LDA on r²SCAN+rVV10 geometries predicts that a free-standing (001) film of 6 cation layers cut from tetragonal (P42/nmc) HfO2 (indexed on a 3.6 × 3.6 × 5.2 Å cell, with 2 × (O replaced by 2 F) on each face per 25 Å² cell) (remark: not checked against measurements) has an E(parent bulk) − E(monoclinic P21/c bulk) of 114.6 meV per cation.
HSE06 on r²SCAN+rVV10 geometries gives a free-standing (001) slab of polar orthorhombic (Pca21) ZrO2 with 5 cation layers (polar axis c, bare, faces named by its polarization as cut) (remark: not checked against measurements) an E(parent bulk) − E(monoclinic P21/c bulk) of 62.7 meV per cation.